We ran mBEEF on a (11-20) surface slab of SrAlSiH (ca. 8 Å thick, outermost hydrogen exchanged for bromine) and found that its E_vac − E_VBM is 4.7 eV. When Mg3Ga2Al [Ibam, orthorhombic] is calculated with DFT (LDA) (remark: doubtful: it includes the strain energy of another functional's geometry), the formation energy per atom is -0.1 eV/atom. When ScGaN2 [R-3m, rhombohedral] is calculated with PET-OMat-S (machine-learned potential), the formation energy per atom is -1.0 eV/atom. We ran DFT-HSE06 on a Ga_Si center in wurtzite-stannite Cu2MnSiSe4 (site fraction 1/4) (remark: doubtful: it includes the strain energy of another functional's geometry) and found that its substitutional energy is 0.2 eV.